Computed values

## ZnBiCl (Cmcm)
rVV10 results
lowest optical-branch frequency at the BZ center (negative for an imaginary mode): 12.49 cm^-1